vdW-DF-cx run on Ag6Sn5 (space group C2/c), neutral Ag interstitial, 44-atom cell, Sn-rich (remark: doubtful: it includes the strain energy of another functional's geometry) finished: energy of formation = -0.23 eV
r²SCAN run on Y3ScGeBiTe2 (space group Pm) finished: E_f = -1.33 eV per atom
r2SCAN+SOC run on barium indium nitride (Ba₉In₄N) (space group P-1, #2), V_{In} (q = 0), 28 atoms per supercell finished: mean density of states in a window of roughly ±0.4 eV centred on E_F = 0.940 states/eV per atom
r²SCAN run on zirconium chromium nitride (Zr₂CrN₃) (space group Immm, #71), (001) surface plane, 9.3 Å thick layer finished: magnetic moment per atom = 0.54 μB/atom
PET-OMAD-S (machine-learned potential) run on yttrium platinum phosphide (YPt₃P) (space group I4mm, #107), (100) surface plane, 7.9 Å thick layer finished: surface energy γ = 1.51 J/m^2
r²SCAN run on palladium gallium arsenide (Pd₇GaAs₂) (space group I4/mmm, #139), (100) surface plane, 7.9 Å thick layer finished: work function = 4.61 eV
PET-MAD-S 1.6 (machine-learned potential) run on intermetallic HfPdGa₂ (space group Pnma, #62), (100) surface plane, 13.0 Å thick layer finished: surface energy γ = 1.79 J/m^2
r2SCAN+D3(BJ) run on cadmium mercury sulfide (CdHgS₂) (space group R-3m, #166), (10-10) surface plane, 4.7 Å thick layer (remark: doubtful) finished: work function = 5.35 eV
PBEsol+DMFT run on Co4Ni (space group Immm), (001) surface, 6.1 Å film finished: maximum dynamically screened moment of a d shell in the paramagnetic state = 1.295 μB, highest instantaneous on-site magnetic moment of the d electrons = 1.780 μB, effective mass enhancement = 2.935
r²SCAN run on scandium hafnium nitride (ScHfN₂) (space group R-3m, #166), (11-20) surface plane, 9.5 Å thick layer finished: mean NN distance = 2.173 Å, film thickness t from the outermost nuclear positions = 7.886 Å, minimum interatomic distance = 2.103 Å
r2SCAN+D3(BJ)-ATM run on copper aluminum phosphide (Cu₅AlP) (space group P4/mmm, #123), Hᵢ (q = 0), 28 atoms per supercell finished: mean density of states in a window of roughly ±0.4 eV centred on E_F = 0.262 states/eV per atom
r2SCAN+rVV10 run on Cd2ZnSe3 (space group P3m1), (11-20) surface, 6.3 Å film finished: ionisation energy = 5.90 eV
r²SCAN run on intermetallic MnAu₂Ga (space group Fm-3m, #225), (110) surface plane, 8.9 Å thick layer finished: magnetic moment per atom = 1.12 μB/atom
LDA+SOC run on intermetallic Pt₂Cu (space group I4/mmm, #139), (001) surface plane, 5.6 Å thick layer finished: mean density of states in a window of roughly ±0.2 eV centred on E_F = 1.692 states/eV per atom
HSE06 run on L12 TiPt₃ (space group Pm-3m, #221), In_{Pt}, 4.17% In-doped finished: mean density of states in a window of roughly ±0.4 eV centred on E_F = 0.596 states/eV per atom
PBEsol run on Ca1 Co2 N1 Si2 (space group I4/mmm, #139) finished: mean density of states in a window of roughly ±0.4 eV centred on E_F = 0.488 states/eV per atom